DFT results

α-AlF3, substitutional Ga on the Al site (Ga(Al)) by r²SCAN => d_min(Ga–F), q = -2 2.05 Å, off-center displacement of Ga (charge state -2) 0.72 Å